Computed values

gas-phase dissociation BEtCl2 → BEtCl + Cl
functional: CCSD(T)//ωB97X-D3(BJ)
remark: not checked against measurements
BDE at 0 K: 5.19 eV

alpha-aluminium fluoride in R-3c, Sb_Al defect
functional: DD-RSH-CAM
remark: a further charge may be stable
max. stable charge state q: 2 e
lower end of the stable charge-state range: -4 e

bilayer of α-In2Se3 (fourfold side up) on α-In2Se3 (fourfold side down) midway between AbBcA BaCcB and AbBcA CbAaC stacking, P⊥ = 2 GPa, sites bottom → top, anions uppercase
functional: HSE06-D3(BJ) on r2SCAN+rVV10 geometries
remark: not checked against measurements; a layer's own planes slip at some shifts, so it may keep its form only by symmetry; sensitive to the layer spacing, which this method didn't relax
energy (enthalpy) relative to AbBcA BaCcB stacking: 58.00 meV per unit cell

surface reaction Al(CH3CH(CH2)CH3)I2(ads) → AlI2(ads) + CH3CH(CH2)CH3(ads) on Al3Sc(111), Al/Sc-terminated
functional: rev-vdW-DF2
remark: this method missed its lab check
Ea from the adsorbed reactant: 1.19 eV
transition-state energy relative to the gas-phase reactant: -1.26 eV

bond scission in a free YCl3(AsH3) molecule to form YCl3 and AsH3
functional: ωB97M-V//ωB97X-D3(BJ)
remark: not checked against measurements
BDE at 0 K: 0.71 eV

gaseous GeH2(NMe2), name: (dimethylamido)dihydridogermanium
functional: ωB97M-V//ωB97X-D3(BJ)
Ge 4p character of the excess-electron orbital in the relaxed anion: 64 %
Ge 4s character of the excess-electron orbital in the relaxed anion: 19 %
H 1s character of the excess-electron orbital in the relaxed anion: 12 %
root-mean-square radius of the excess electron's orbital at the optimized anion geometry: 1.8 Å

HfO2 (polar orthorhombic, No. 29) doped with La on 3.12% of cation sites and F on 1.56% of anion sites, σ = 0, Hf31LaO63F SQS (one configuration), monodomain, direction 1 = longest axis, direction 3 = +P defined from the fluorite structure
functional: DFT (LDA)
remark: not checked against measurements
elastic stiffness C11: 416 GPa
elastic stiffness C22: 407 GPa
elastic stiffness C33: 387 GPa
elastic stiffness C23: 141 GPa
elastic stiffness C13: 132 GPa
elastic stiffness C12: 170 GPa

Al3Ti (titanium trialuminide) in I4/mmm, (213) facet, outer planes as cut: Al/Ti/Al/Al at depths of 0.0/0.4/0.7/1.1 Å, axes: 3.8 × 3.8 × 8.6 Å
functional: RPBE//rev-vdW-DF2
remark: not checked against measurements
surface energy (at mid-range chemical potentials): 1.7 J/m^2

first intermediate in the cleavage of the Si–Ge bond of the SiGe cluster model Si(OH)3-GeH3 by HF2⁻ in water, 3 further explicit waters, etchant at 1 mol/L, associative path; at this point: adduct
functional: ωB97M-V/SMD//B3LYP-D4
Wiberg bond index (WBI) for the Si-Ge bond to the departing group: 0.85
IAO net charge q(Si) of the central atom: 1.60 e
leaving Ge atom charge (IAO): 0.10 e
Wiberg bond order (WBO) of the new silicon–fluorine bond: 0.44

O interstitial in amorphous InGaZnO4 (cooling rate 270 K/ps), at a site where it rests at charge 0 as a peroxide ion, with O bonded to Zn at 1.94 Å, Zn at 1.98 Å, and O bonded to Zn at 1.93 Å, In at 2.15 Å, Fermi level at the conduction band minimum, against ½O2
functional: DFT-r2SCAN
remark: a learned potential made the glass; not checked against measurements, and a related check on crystals missed; a single hole may be bound too weakly; one site in one model
defect formation energy, q = -1: 0.32 eV

a bilayer of α-In2Se3-type In2S3 (fourfold side down) on α-In2Se3-type In2S3 (fourfold side up) in AcBbA BcCaB stacking, sites lettered from the bottom, anions in capitals, doped by two symmetric gates, carriers at 300 K, atoms held fixed
functional: r2SCAN+rVV10
remark: not checked against measurements; rough if the carriers fill a light pocket
electron chemical potential referenced to the valence band maximum (VBM) at a hole density p2D = 3×10¹³ cm⁻²: 40 meV
electron chemical potential referenced to the valence band maximum (VBM) at a hole density p2D = 1×10¹³ cm⁻²: 69 meV
electron chemical potential referenced to the valence band maximum (VBM) at a hole density p2D = 0.3×10¹³ cm⁻²: 99 meV
EF − E_CBM at an electron doping of 0.3×10¹³ cm⁻²: 28 meV
EF − E_CBM at an electron doping of 1×10¹³ cm⁻²: 94 meV
EF − E_CBM at an electron doping of 3×10¹³ cm⁻²: 285 meV

NiSi in Pnma, free-standing 1.26 nm diameter [001] nanowire, 58 atoms per repeat, as Ni29Si29
functional: RPBE on rescaled r2SCAN geometries
remark: partly reconstructed from the ideal cut
g(EF), electronic density of states per atom at the Fermi level: 0.431 states/(eV atom)

isolated neutral N–Au atom pair, lowest-lying state found, classical elastic scattering, repulsive part of the interaction, vs. relative kinetic energy
functional: scalar-relativistic LDA
remark: not checked against measurements
cross section for momentum transfer at an energy of 100 eV: 2.80 Å²
cross section for momentum transfer at an energy of 300 eV: 1.73 Å²
cross section for momentum transfer at an energy of 1000 eV: 0.907 Å²
cross section for momentum transfer at an energy of 3000 eV: 0.433 Å²

gaseous SnF4(NHMe2)⁺, doublet, in loosely held pieces, cation of: (dimethylamine)tetrafluorotin
functional: ωB97X-D3(BJ)
net Hirshfeld charge on the Sn atom: 1.02 e
minimum Hirshfeld charge on a single F atom: -0.24 e
maximum Hirshfeld atomic charge q_max(F): -0.22 e
Hirshfeld spin population ρ_spin(Sn): 0.00
Hirshfeld spin population per F atom: 0.00

wurtzite GaN with Sc on 41.7% of the cation sites, with the dopants filling whole columns along c, stress-free, Ga28Sc20N48 cell
functional: DFT (LDA)
remark: not checked against measurements
k_t²: 13.9 %

amorphous SiOCN with 11% H (modelled as Si40O40N18C10H14), reaction Si-N + HF → Si-F + H-N of one molecule with one Si-N bond, at one 1.73 Å bond picked for a low transition state, with the attacked Si bonded to 2 O, 1 N and 1 C, and the leaving N to 3 Si at angles of 107° and 135° to the bond
functional: PBE0-D3(BJ) on r2SCAN+rVV10 geometries
remark: barely checked against measurements; the glass is a bond-switching model; probably about 0.2 eV too low, to judge by coupled cluster on molecules; the highest of 2 saddles; the attacked bond doesn't fully break
transition-state energy relative to the gas-phase molecule and pristine glass: 0.13 eV
activation energy Ea from the lowest-energy pre-reaction state at the bond: 0.66 eV

polar Pca2₁ phase of HfO2 with 6.25 cat.% Si, (111) layer under equibiaxial strain of -1%, one Hf30Si2O64 special quasi-random cell, domain-wall-free switching with interchange of spacer and polar sublayers
functional: DFT-r2SCAN
remark: not checked against measurements; another path to the same state is lower
barrier height for polarization switching: 22.2 meV per formula unit

m-hafnia, Nb_Hf–H_i complex, charge +1, C1 symmetry, atom: the defect's H, with 1 O and 1 Nb as neighbours
functional: DFT-r2SCAN
on-site force constant along the stiffest axis (all other atoms fixed): 41.6 eV/Å²
on-site force constant along the intermediate principal axis (all other atoms fixed): 3.25 eV/Å²
on-site force constant along the softest direction (all other atoms fixed): 2.22 eV/Å²
ΔZPE (H − D, harmonic approximation): 89 meV

Si2H6* → 2 SiH3* on Si-precovered Ru(0001) (11.8 Si/nm²), A = 1.02 nm²
functional: rev-vdW-DF2
remark: this method missed its lab check on clean surfaces' barriers; the layer has a lower arrangement that the search missed; a lower path, on which other bonds change too, may exist
Ea from the adsorbed reactant: 0.68 eV
transition-state energy relative to the gas-phase reactant: 0.30 eV

the reaction CH3CH(C)NC(CH3)N* → CH3C(N)N* + CH3CHC* on Co(0001)
functional: rev-vdW-DF2
remark: not checked against measurements
surface reaction energy ΔE, each adsorbate in its own cell: -0.18 eV

gas-phase reaction Al(C2H5)2F → Al(C2H5)2 + F
functional: optB88-vdW//PBE0-D3(BJ)
remark: not checked against measurements
reaction enthalpy at 298 K: 669.6 kJ/mol

low-k organosilicate glass (SiCOH) with a 1:3 CH3:Si ratio (Si30C10O55H30 supercell), one HCl molecule, deepest energy well in a single cell, centered 2.72 Å from the closest atom of the undisturbed matrix, with a closest contact of 1.79 Å between H and O
functional: r2SCAN on r2SCAN+rVV10 geometries
remark: not checked against measurements; the glass is a bond-switching model
dissolution energy (referenced to the free gas, negative if favorable): -0.25 eV

amorphous In-Ga oxide (In:Ga = 3:1), O atom (neighbours Ga at 1.90 Å (which has 4 O), In at 2.11 Å (5 O), In at 2.25 Å (6 O), In at 2.33 Å (6 O)), defect-free, quenched sample 3
functional: LAK ΔSCF on r2SCAN geometries
remark: not checked against measurements; a learned potential made the glass
O 1s core-level binding energy shift relative to the O average in the defect-free film: 0.49 eV

gaseous ZrCpCl3⁻, doublet, anion of: trichloro(cyclopentadienyl)zirconium
functional: ωB97X-D3(BJ)
net Hirshfeld charge on the Zr atom: 0.37 e
net Hirshfeld charge on the C₅H₅ ligand: -0.29 e
Hirshfeld charge q(Cl) per atom: -0.36 e
Hirshfeld spin population ρ_spin(Zr): 0.67
Hirshfeld spin population on the Cp ligand: 0.18
Hirshfeld spin population per Cl atom: 0.05